First-principles data

* the gas-phase dissociative electron attachment e⁻ + InCl3(AsH3) → InCl3⁻ + AsH3: PBE0-D3(BJ)//ωB97X-D3(BJ) (remark: not checked against measurements) thermochemical threshold energy at 0 K -1.83 eV
* electron-induced loss of a singly charged oxygen cation from gas-phase NbOF2 leaving neutral NbF2 and 2 free electrons: ωB97M-V//ωB97X-D3(BJ) (remark: not checked against measurements) thermochemical threshold energy at 0 K 20.92 eV
* electron-induced loss of a singly charged oxygen cation from gas-phase SiH3O leaving neutral SiH3 and 2 free electrons, parent molecule: siloxy radical: PBE0-D3(BJ)//ωB97X-D3(BJ) (remark: not checked against measurements) thermochemical threshold energy at 0 K 18.31 eV
* formation of the CF3CH2⁺/I⁻ ion pair (cation rearranged) in electron collisions with free CF3CH2I molecules, parent molecule: 1,1,1-trifluoro-2-iodoethane: ωB97M-V//ωB97X-D3(BJ) (remark: not checked against measurements) thermochemical threshold energy at 0 K 8.21 eV
* gas-phase ion-pair formation e⁻ + WCp(CO)2(NO) → WCp(CO)(NO)⁻ + CO⁺ + e⁻: B2GP-PLYP-D3(BJ)//ωB97X-D3(BJ) (remark: not checked against measurements; spin-contaminated) thermochemical threshold energy at 0 K 15.47 eV
* electron-impact ion-pair formation from gas-phase CrOBr2 giving CrBr2⁺ and O⁻: CCSD(T)//ωB97X-D3(BJ) (remark: not checked against measurements; some of this molecule's thresholds have a large triples correction; spin-contaminated) thermochemical threshold energy at 0 K 12.96 eV
* gas-phase ion-pair formation e⁻ + SiMe(NHMe) → Si(NHMe)⁺ + CH3⁻ + e⁻: r2SCAN-D4//ωB97X-D3(BJ) (remark: not checked against measurements) thermochemical threshold energy at 0 K 9.81 eV
* gas-phase dissociative electron attachment e⁻ + Sn(iPr)(NMe2) → Sn(iPr)⁻ + NMe2: ωB97M-V//ωB97X-D3(BJ) (remark: not checked against measurements) thermochemical threshold energy at 0 K 1.73 eV
* the gas-phase dissociative electron attachment e⁻ + MgCpBr → MgBr + Cp⁻: CCSD(T)//ωB97X-D3(BJ) (remark: not checked against measurements) thermochemical threshold energy at 0 K 1.85 eV
* loss of F⁻ from InF3(C2H4) on gas-phase electron attachment to leave neutral InF2(C2H4): r2SCAN-D4//ωB97X-D3(BJ) (remark: not checked against measurements) thermochemical threshold energy at 0 K 1.31 eV
* the gas-phase dissociative ionization e⁻ + MoSCl4 → MoCl4 + S⁺ + 2 e⁻: CCSD(T)//ωB97X-D3(BJ) (remark: not checked against measurements; some of this molecule's thresholds have a large triples correction) thermochemical threshold energy at 0 K 13.18 eV
* gas-phase AlCl2⁺ production via e⁻ + AlCl2(OH) → AlCl2⁺ + OH + 2e⁻: B2GP-PLYP-D3(BJ)//ωB97X-D3(BJ) (remark: not checked against measurements) thermochemical threshold energy at 0 K 13.20 eV
* F-atom loss on electron ionization of gaseous MoOF3 (products: MoOF2⁺ + F + 2 e⁻): PBE0-D3(BJ)//ωB97X-D3(BJ) (remark: not checked against measurements) thermochemical threshold energy at 0 K 14.13 eV
* gas-phase dissociative electron attachment e⁻ + Te(OMe)2 → Te(OMe) + OCH3⁻: r2SCAN-D4//ωB97X-D3(BJ) (remark: not checked against measurements) thermochemical threshold energy at 0 K 0.78 eV
* loss of Br⁻ from NiClBr on gas-phase electron attachment to leave neutral NiCl: r2SCAN-D4//ωB97X-D3(BJ) (remark: not checked against measurements) thermochemical threshold energy at 0 K 0.44 eV
* electron-impact ion-pair formation from gas-phase TaFCl3 giving TaFCl2⁺ and Cl⁻: CCSD(T)//ωB97X-D3(BJ) (remark: not checked against measurements) thermochemical threshold energy at 0 K 8.44 eV